{"formula": "surface-bound CH3C(CH2)CH3 on silicon-terminated Mo5Si3(110)", "xc": "RPBE//rev-vdW-DF2", "remark": "the same calculation in rev-vdW-DF2 missed its lab check", "E_ads (negative if bound) [eV]": -0.46, "ΔE_f [CH4(g)/H2(g) reference] [eV]": 3.21}
{"formula": "trimethyl(pyrrolidino)silane adsorbed on TiN(111), with a full layer of O in the places of the next N, and H on one O in three", "case": "intact molecule, surface coverage 1.08 nm^-2", "xc": "vdW-DF2", "remark": "not checked against measurements; an idealized termination; at best metastable, as a reacted form is lower in r2SCAN+rVV10", "adsorption energy E_ads (negative = exothermic) [eV]": -0.62}
{"formula": "HfF4 on a-Si3N4 with 4.3 NH2 and 4.3 NH per nm²", "case": "intact molecule, surface coverage 0.86 nm^-2", "xc": "rev-vdW-DF2//r²SCAN+rVV10", "remark": "not checked against measurements; one small patch, and a learned potential made the glass; the surface is metastable, as it has a lower form", "adsorption energy E_ads (negative = exothermic) [eV]": -1.89}
{"formula": "MgCp2 adsorbed on Ru(0001), with a quarter layer of O in hcp hollows (2×2)", "case": "coverage 0.99 per nm², intact", "xc": "vdW-DF2", "remark": "not checked against measurements; partly dissociated, with a bond stretched by over 18%", "adsorption energy E_ads (negative = exothermic) [eV]": -1.34}
{"formula": "H2O on clean Ge(100)-p(2×2) with buckled dimers", "case": "intact molecule, surface coverage 0.78 nm^-2", "xc": "rev-vdW-DF2//r²SCAN+rVV10", "remark": "the same calculation in r2SCAN+rVV10 missed its lab check", "adsorption energy E_ads (negative = exothermic) [eV]": -0.48}
{"formula": "GeH4 on hydroxylated bixbyite Y2O3(111) with 3.1 bridging OH per nm²", "case": "intact molecule, surface coverage 0.52 nm^-2", "xc": "RPBE-D3//r²SCAN+rVV10", "remark": "not checked against measurements", "adsorption energy E_ads (negative = exothermic) [eV]": -0.38}
{"formula": "TiCl4 on clean α-Al2O3(1-102)", "case": "intact molecule, surface coverage 0.82 nm^-2", "xc": "rev-vdW-DF2//r²SCAN+rVV10", "remark": "not checked against measurements", "adsorption energy E_ads (negative = exothermic) [eV]": -2.63}
{"formula": "Al(C2H5)3 adsorbed on Al/Sc-terminated Al3Sc(111)", "xc": "RPBE//rev-vdW-DF2", "remark": "the same calculation in rev-vdW-DF2 missed its lab check", "E_ads (negative if bound) [eV]": -0.05, "reaction energy of formation from solid aluminum, gaseous CH4 and gaseous H2 [eV]": 4.91}
{"formula": "SiHMe3 adsorbed on bare CoSi2(111), ending in a Si-Co-Si trilayer", "case": "intact molecule, surface coverage 0.91 nm^-2", "xc": "rev-vdW-DF2", "remark": "not checked against measurements; at best metastable, as a reacted form is lower in r2SCAN+rVV10", "adsorption energy E_ads (negative = exothermic) [eV]": -0.43}
{"formula": "Ti(OiPr)4 adsorbed on bare anatase TiO2(101)", "case": "intact molecule, surface coverage 0.52 nm^-2", "xc": "r²SCAN+rVV10", "remark": "not checked against measurements; at best metastable, as a reacted form is lower in r2SCAN+rVV10", "adsorption energy E_ads (negative = exothermic) [eV]": -2.65}
{"formula": "Mo(PhEt)2 adsorbed on Mo(110) precovered with 9.1 NH per nm²", "case": "1.75 nm² cell, PhEt: ethylbenzene", "xc": "RPBE//rev-vdW-DF2", "remark": "the same calculation in rev-vdW-DF2 missed its lab check on clean surfaces; the program warned about an electronic state", "E_ads (negative if bound) [eV]": 0.51}
{"formula": "Ta(NMe2)5 adsorbed on bare W(110)", "case": "intact molecule, surface coverage 0.88 nm^-2", "xc": "r²SCAN+rVV10", "remark": "this method missed its lab check; partly dissociated, with a bond stretched by over 18%; at best metastable, as a reacted form is lower in r2SCAN+rVV10", "adsorption energy E_ads (negative = exothermic) [eV]": -2.65}
{"formula": "CH3NNH/Pt(111)", "xc": "r²SCAN+rVV10//rev-vdW-DF2", "remark": "the same calculation in rev-vdW-DF2 missed its lab check", "E_ads (negative if bound) [eV]": -1.98, "formation energy referenced to gas-phase CH4, NH3 and H2 [eV]": 2.22}
{"formula": "SiMeCl3 adsorbed on amorphous HfO2 with 6.7 OH per nm²", "case": "intact molecule, surface coverage 0.84 nm^-2", "xc": "r²SCAN+rVV10", "remark": "not checked against measurements; one small patch, and a learned potential made the glass; at best metastable, as a reacted form is lower in r2SCAN+rVV10; a bond of the surface opens", "adsorption energy E_ads (negative = exothermic) [eV]": -1.12}
{"formula": "(1,3-cyclohexadiene)(methylcyclopentadienyl)iridium adsorbed on α-cristobalite SiO2(101) with 4.9 single silanols per nm²", "case": "coverage 0.61 per nm², intact", "xc": "HSE06-D3//r²SCAN+rVV10", "remark": "the same calculation in r2SCAN+rVV10 missed its lab check", "adsorption energy E_ads (negative = exothermic) [eV]": -1.01}
{"formula": "AlMe3 adsorbed on fluorinated MgO(111), with 13.1 bridging F per nm²", "case": "intact molecule, surface coverage 1.09 nm^-2", "xc": "ωB97M-V//r²SCAN+rVV10", "remark": "not checked against measurements; counts from the monomer, though the vapour can be largely dimers", "adsorption energy E_ads (negative = exothermic) [eV]": -0.47}